First-principles data

Q: What does r²SCAN give for one impact of a neutral 50 eV Ar atom on clean Si(100)-p(2×2) with buckled dimers (normal incidence, impact line 1.79 Å from a top Si atom and 0.84 Å from another Si atom 1.4 Å below the top, slab at 0 K) (remark: not checked against measurements; not converged with the k-mesh; one trajectory, not a mean)?
A: The energy of the relaxed post-impact slab and all outgoing species at rest, relative to the initial slab plus the isolated projectile is 11.71 eV.